DFT results

Within r2SCAN+U, monoclinic NpRb2I4Br2 (C2/m) is found to have an E_f of -1.6 eV atom⁻¹. monoclinic Sn2InNaBr8 (P2/m) was studied in r2SCAN+rVV10, where its splitting of the top two valence bands equals 0.30 eV. Within r2SCAN, monoclinic NbZr3Sb (C2/m) is found to have an unscreened intraband plasma energy of 2.57 eV, a lowest unscreened intraband plasma energy over electric-field directions of 2.03 eV, a first (lowest) plasmon energy of 17.77 eV, a percentage of solar radiation absorbed by an opaque slab of 41 %, a visible light transmission (VLT) through a 10 nm film of 17 % and a width of the photon-energy range with hyperbolic dispersion of 0.00 eV. Within r2SCAN, La2CuO4 (Cmce) is found to have a site-averaged Cu spin moment (incl. induced contributions) of 0.64 μB.